1. SrCu₂SiS₄ (I4̄2m), Ge dopant on a Si site (GeSi), 1 in 4: PBEsol substitution energy 1.04 eV
2. MnCo₂Sn (P4/mmm): HSE12s density of states within about 0.4 eV of the Fermi level 0.405 states/eV per atom, spin polarisation near the Fermi level -46.69 %, largest spin moment on one atom 4.022 μB; vs experiment: MnCo2Sn (L2_1, Fm-3m): ordered moment = 4 μB (for Mn)
3. K₂PbSnAs₂ (112̄0) surface (P3m1), 6.3 Å film: TM electron affinity 2.71 eV
4. galena (PbS) (Fm-3m), W substituting for Pb, 1 in 16: BLYP (remark: doubtful: it includes the strain energy of another functional's geometry) substitution energy 3.52 eV